Computed values

* Cu2N3Ni10Zn4 [I4/mmm, no. 139], (100) surface: the study of adsorption in HSE06+D4 (starting from r²SCAN's structures) HSE06+D4 adsorption energy of nitrogen -0.78 eV, HSE06+D4 adsorption energy of oxygen 0.38 eV, nitrogen adsorption energy minus oxygen adsorption energy using HSE06 with the D4 dispersion correction -1.16 eV
* GaSi7Zr4 [Imm2, no. 44], (101) surface: the study of adsorption in HSE06+D4 (starting from r²SCAN's structures) HSE06+D4 adsorption energy of nitrogen -1.29 eV